Simulation summary

- AlSiCN (space group R3m): r2SCAN magnetization M 0.00 Bohr magnetons per atom